{"formula": "(111) face of silicon with F at a coverage of 7.8 nm⁻² substituting for H in an original termination of one H per outermost atom", "case": "recoil ejection of SiF from the surface, outward momentum normal to the surface imparted to the entire SiF moiety, attached via 3 Si–Si bonds with its Si lying 1.61 Å beneath the topmost atom, 1.15 nm² simulation cell, 0 K", "xc": "RPBE on r2SCAN geometries", "remark": "the same calculation in r2SCAN missed its lab check on differences between elements' cohesive energies", "unrelaxed binding energy of SiF (cost of removal as a neutral unit, all atoms fixed) [eV]": 5.19}